Simulation summary

trivalent germanium center (three Ge-Ge back bonds) plus added chlorine near the (001) Ge/GeO₂ boundary, at a depth of 0.8 Å in the Ge from interface 1 by DFT-HSE06 (remark: one site in one model; shallow levels aren't counted; a lower structure may be missing) => stable charge across the gap of Ge 0.00 e
oxygen vacancy near the interface of germanium (001) with SiO₂, layer: amorphous SiO₂, distance from interface 2: 5.3 Å, bonded atoms: 2 Si by DFT-HSE06 (remark: one site in one model; shallow levels aren't counted) => stable charge across the gap of Ge 0.00 e
H interstitial near the Al₂O₃–Ge(001) interface, 2.2 Å into the Ge from interface 2, the lower (001) face of Ge against Al2O3, bonded to 1 O at charge +1, bonded to 1 Ge at charge -1 by DFT-HSE06 (remark: one site in one model; shallow levels aren't counted; its depth differs with its charge) => stable charge across the gap of Ge 1 e